Calculated properties

With HSE06, we obtain for Mn3P (I-4, tetragonal) an electronic DOS in a window of about ±0.4 eV centered on the Fermi energy of 0.342 states/eV per atom, a near-E_F spin polarization of -7.20 % and a largest on-site spin moment of 3.281 Bohr magnetons. With PBEsol, we obtain for NbCo3NiAg (Cc, monoclinic) an electronic DOS in a window of about ±0.4 eV centered on the Fermi energy of 1.157 states/eV per atom, a near-E_F spin polarization of -38.39 %, a largest on-site spin moment of 0.821 Bohr magnetons and an energy relative to the ordered R3m structure of 2.910 meV atom⁻¹. Calculations on Mg2Nb3O8 (C2/m, monoclinic) with vdW-DF2 (remark: doubtful: a missing or small moment may come from starting with too little spin, or none) yield an electronic DOS in a window of about ±0.4 eV centered on the Fermi energy of 0.289 states/eV per atom. With LDA, we obtain for TiMo2SnS8 (P2/m) (at 4 GPa) an electronic DOS in a window of about ±0.4 eV centered on the Fermi energy of 0.370 states/eV per atom.